Computed values

compound & symmetry & theory & bulk modulus [GPa] \\
\hline
Sr5Mg & P4/mmm & PBEsol & 14 \\
orthorhombic CaSr₅GeO₈ & No. 71 & SevenNet-0+D3(BJ) (machine-learned potential) & 95 \\
VW2MoSi8 & Cmmm & PBEsol & 217 \\
tetragonal Ni₅SbTe₂ & No. 139 & rVV10 & 50 \\
tetragonal In₅AlNi₂Ru₄ & No. 139 & MACE-MPA-0 (machine-learned potential) & 143 \\
orthorhombic AlMgAsO & No. 29 & MACE-MPA-0 (machine-learned potential) & 74 \\
cubic SnSr₆SiNF & No. 216 & SG4 & 42 \\
orthorhombic Eu₄SSe₂Te & No. 65 & PBEsol & 49 \\